Simulation summary

When gaseous SiH3(iBu) (name: isobutylsilane) is calculated with G0W0@ωB97X-D3(BJ)//ωB97X-D3(BJ) (remark: not checked against measurements), the binding energy of occupied level 12 counted down from the HOMO, degenerate levels counted once is 22.3 eV and the binding energy of occupied level 13 counted down from the HOMO, degenerate levels counted once is 25.5 eV.